At the HSE level, V_O with 2 added H near the a-SiO2/a-InGaZnO4 interface (5.6 Å into the a-SiO2 from interface 2) (remark: one site in one model; one charge is only metastable; the passivant doesn't stay bonded at the defect; includes a wider rearrangement of the stack; an unsure charge correction; its depth differs with its charge; this method missed its lab check) shows a thermodynamic charge-state transition energy (+4/+2) measured from the valence band top of amorphous InGaZnO4 of 3.57 eV and a thermodynamic charge-state transition energy (+4/0) measured from the valence band top of amorphous InGaZnO4 of 2.64 eV.
At the r²SCAN level, Si on Al's site with added H near the interface of amorphous Al2O3 on amorphous InGaZnO4 (0.9 Å into the amorphous Al2O3 from interface 1) (remark: one site in one model; one charge is only metastable; the passivant doesn't stay bonded at the defect; the same calculation in HSE06 missed its lab check) shows a thermodynamic charge-state transition energy (+2/0) measured from the valence band top of amorphous InGaZnO4 of 2.74 eV.
According to TASK, extra O atom at an interstitial site near the amorphous HfO2/amorphous InGaZnO4 interface (0.8 Å into the amorphous InGaZnO4 from interface 2, bonded to 1 Hf + 1 In + 1 O at charge +1, bonded to 1 Ga + 2 Hf at charge -2) (remark: one site in one model; one charge is only metastable; the glass itself may hold the carrier; includes a wider rearrangement of the stack; the defect moves or rebonds away from this site; its depth differs with its charge; the same calculation in HSE06 missed its lab check) has a thermodynamic charge-state transition energy (0/-1) measured from the valence band top of amorphous InGaZnO4 of 2.58 eV.